Formula	Symmetry	System	Method	Remark	Conduction-band effective mass [m0]
monoclinic SnPtO₄	C2/m	sheet, 2 ML	r²SCAN+rVV10	doubtful	0.68
triclinic Sn₃SiAs₄S₄	P1	-	r²SCAN+D3(BJ)	-	0.47